amorphous SiO2 surface with an OH density of 4.1 nm⁻², reaction O-H* + Ru(dmpd)2 → O-Ru(dmpd)* + Hdmpd (Ru(dmpd)2 = bis(2,4-dimethylpentadienyl)ruthenium) at a full inhibitor layer of bis(dimethylamino)dimethylsilane (bound by SiMe2(NMe2)2 + H* → SiC4H12N* + C2H7N; 2.1 per nm²), lateral cell area: 1.45 nm² / ωB97M-V//r²SCAN+rVV10 (remark: not checked against measurements; one patch of a glass that a learned potential made; the separated products may be too high; the slab has a lower form) / reaction energy from the separated reactants to the separated products 1.46 eV
m-WO3(001), clean surface, etch step CH3Cl(g) → CH3 (on 1 O) + Cl (on 1 W) (CH3Cl breaking its C-Cl bond), lateral cell area of 1.08 nm² / transition-state theory on RPBE//r²SCAN+rVV10 (remark: not checked against measurements) / log10(rate/s⁻¹) per free site, from the gas at 1 Torr and 25 °C -35.9 / log10(rate/s⁻¹) per free site, from the gas at 1 Torr and 250 °C -20.0 / log10(rate/s⁻¹) per free site, from the gas at 1 Torr and 600 °C -11.3